Simulation summary

Calculations on SrMgSi3 [I-4m2] with GGA-PBEsol yield a volume of 20.5 Å³/atom.
With HSE, we obtain for nickel platinum hydride (NiPtH6) [R-3, #148] a volume of 7.6 Å³/atom.
With HSE, we obtain for MnFe2Ni [P4/mmm] (at 2.5 GPa) a volume of 12.8 Å³/atom.
With GFN1-xTB (tight binding), we obtain for SnGe4 [R3m] (at 3 GPa) a volume of 24.8 Å³/atom.